First-principles data

r2SCAN predicts that Zr₁₀AuBi₆ (P3̄1m) has an interband ε2 at 0.5 eV of 71, an interband ε2 at 0.75 eV of 43, an interband ε2 at 1 eV of 35, an interband ε2 at 1.25 eV of 30, an interband ε2 at 1.5 eV of 23 and an interband ε2 at 2 eV of 17.
r2SCAN gives Au₂NbGa (P4/mmm) an interband ε2 at 0.5 eV of 71, an interband ε2 at 0.75 eV of 45, an interband ε2 at 1 eV of 31, an interband ε2 at 1.25 eV of 21, an interband ε2 at 1.5 eV of 20 and an interband ε2 at 2 eV of 22.
r2SCAN predicts that Hf (P63/mmc) has an interband ε2 at 0.5 eV of 49, an interband ε2 at 0.75 eV of 46, an interband ε2 at 1 eV of 39, an interband ε2 at 1.25 eV of 35, an interband ε2 at 1.5 eV of 24 and an interband ε2 at 2 eV of 14.
r2SCAN predicts that Sc₄Ru₃Au (P4/mmm) has an interband ε2 at 0.5 eV of 96, an interband ε2 at 0.75 eV of 57, an interband ε2 at 1 eV of 39, an interband ε2 at 1.25 eV of 19, an interband ε2 at 1.5 eV of 14 and an interband ε2 at 2 eV of 13.
r2SCAN predicts that YHf₃Zr₂N₆ (C2/m) has an interband ε2 at 3 eV of 1.6 and an interband ε2 at 5 eV of 4.0.
r2SCAN gives SrPd₃S₄ (Pm3̄n) an interband ε2 at 0.5 eV of 8.9, an interband ε2 at 0.75 eV of 7.9, an interband ε2 at 1 eV of 16, an interband ε2 at 1.25 eV of 14, an interband ε2 at 1.5 eV of 13 and an interband ε2 at 2 eV of 13.
r2SCAN gives Ba2Mg2Pd (C2/c) an interband ε2 at 0.5 eV of 69, an interband ε2 at 0.75 eV of 42, an interband ε2 at 1 eV of 32, an interband ε2 at 1.25 eV of 22, an interband ε2 at 1.5 eV of 17 and an interband ε2 at 2 eV of 12.
r2SCAN predicts that Ba₂MgSn₇ (P4̄m2) has an interband ε2 at 3 eV of 15 and an interband ε2 at 5 eV of 4.9.
r2SCAN predicts that Sc₂NiPt (P4/mmm) has an interband ε2 at 0.5 eV of 33, an interband ε2 at 0.75 eV of 19, an interband ε2 at 1 eV of 11, an interband ε2 at 1.25 eV of 6.9, an interband ε2 at 1.5 eV of 6.6 and an interband ε2 at 2 eV of 7.5.
r2SCAN gives Ta₂W₃Mo₂ (C2/m) an interband ε2 at 0.5 eV of 40, an interband ε2 at 0.75 eV of 44, an interband ε2 at 1 eV of 40, an interband ε2 at 1.25 eV of 34, an interband ε2 at 1.5 eV of 30 and an interband ε2 at 2 eV of 24.
r2SCAN gives YbGaAl (P6₃/mmc) an interband ε2 at 0.5 eV of 79, an interband ε2 at 0.75 eV of 73, an interband ε2 at 1 eV of 38, an interband ε2 at 1.25 eV of 16, an interband ε2 at 1.5 eV of 9.1 and an interband ε2 at 2 eV of 22.
r2SCAN+rVV10 predicts that Ba3Y3ScTe8 (R-3m) has an interband ε2 at 3 eV of 4.0 and an interband ε2 at 5 eV of 8.0.
r2SCAN predicts that Ca₂PdPtGe₄ (Amm2) has an interband ε2 at 3 eV of 14 and an interband ε2 at 5 eV of 9.4.
r2SCAN+rVV10 predicts that Ba₆SbS₂Cl₃ (C2/m) has an interband ε2 at 3 eV of 2.1 and an interband ε2 at 5 eV of 3.6.
r2SCAN predicts that Ti3WMo2B4 (Amm2) has an interband ε2 at 0.5 eV of 48, an interband ε2 at 0.75 eV of 26, an interband ε2 at 1 eV of 29, an interband ε2 at 1.25 eV of 32, an interband ε2 at 1.5 eV of 28 and an interband ε2 at 2 eV of 27.
r2SCAN predicts that La₂RhPd₃As₄ (P4̄m2) has an interband ε2 at 3 eV of 10 and an interband ε2 at 5 eV of 7.9.
r2SCAN gives CaCoGe₂ (Cmcm) an interband ε2 at 3 eV of 10 and an interband ε2 at 5 eV of 9.1.
r2SCAN predicts that Ba₂Au₆GaAl (C2/m) has an interband ε2 at 3 eV of 7.0 and an interband ε2 at 5 eV of 4.7.
r2SCAN predicts that Ag2Au3In (Cmmm) has an interband ε2 at 0.5 eV of 88, an interband ε2 at 0.75 eV of 33, an interband ε2 at 1 eV of 19, an interband ε2 at 1.25 eV of 10, an interband ε2 at 1.5 eV of 7.0 and an interband ε2 at 2 eV of 8.6.
r2SCAN gives Hf₂NbC₂ (C2/c) an interband ε2 at 3 eV of 12 and an interband ε2 at 5 eV of 11.
r2SCAN gives CoMn₃N₄ (I4̄2m) an interband ε2 at 0.5 eV of 55, an interband ε2 at 0.75 eV of 38, an interband ε2 at 1 eV of 27, an interband ε2 at 1.25 eV of 21, an interband ε2 at 1.5 eV of 16 and an interband ε2 at 2 eV of 13.
r2SCAN predicts that TiSnS₂ (R3̄m) has an interband ε2 at 0.5 eV of 24, an interband ε2 at 0.75 eV of 31, an interband ε2 at 1 eV of 21, an interband ε2 at 1.25 eV of 16, an interband ε2 at 1.5 eV of 14 and an interband ε2 at 2 eV of 8.9.
r2SCAN predicts that Pd8Sn2Sb (Immm) has an interband ε2 at 3 eV of 8.4 and an interband ε2 at 5 eV of 6.2.
r2SCAN gives LaAg₂Zn₂ (I4/mmm) an interband ε2 at 0.5 eV of 106, an interband ε2 at 0.75 eV of 53, an interband ε2 at 1 eV of 36, an interband ε2 at 1.25 eV of 22, an interband ε2 at 1.5 eV of 17 and an interband ε2 at 2 eV of 12.
r2SCAN predicts that BaNiIn₂ (Cmcm) has an interband ε2 at 3 eV of 11 and an interband ε2 at 5 eV of 5.8.
r2SCAN gives LaPd₄In₂Al (R3̄m) an interband ε2 at 0.5 eV of 68, an interband ε2 at 0.75 eV of 41, an interband ε2 at 1 eV of 37, an interband ε2 at 1.25 eV of 20, an interband ε2 at 1.5 eV of 15 and an interband ε2 at 2 eV of 6.6.
r2SCAN predicts that CsCu₂Se₂ (I4/mmm) has an interband ε2 at 0.5 eV of 14, an interband ε2 at 0.75 eV of 3.2, an interband ε2 at 1 eV of 0.47, an interband ε2 at 1.25 eV of 0.34, an interband ε2 at 1.5 eV of 0.26 and an interband ε2 at 2 eV of 1.7.
r2SCAN gives MgAgZnAl (F4̄3m) an interband ε2 at 3 eV of 7.5 and an interband ε2 at 5 eV of 1.9.
r2SCAN predicts that MgZrZn₁₇ (R3m) has an interband ε2 at 0.5 eV of 88, an interband ε2 at 0.75 eV of 85, an interband ε2 at 1 eV of 66, an interband ε2 at 1.25 eV of 47, an interband ε2 at 1.5 eV of 38 and an interband ε2 at 2 eV of 36.
r2SCAN predicts that Sr₂PtSn₂ (C2/m) has an interband ε2 at 0.5 eV of 29, an interband ε2 at 0.75 eV of 20, an interband ε2 at 1 eV of 14, an interband ε2 at 1.25 eV of 13, an interband ε2 at 1.5 eV of 15 and an interband ε2 at 2 eV of 12.
r2SCAN predicts that La₂NiPd₃Ge₄ (P4̄m2) has an interband ε2 at 0.5 eV of 68, an interband ε2 at 0.75 eV of 41, an interband ε2 at 1 eV of 26, an interband ε2 at 1.25 eV of 21, an interband ε2 at 1.5 eV of 15 and an interband ε2 at 2 eV of 13.
r2SCAN predicts that Hf₃Ir₂AuAl₃ (P6̄2m) has an interband ε2 at 3 eV of 16 and an interband ε2 at 5 eV of 10.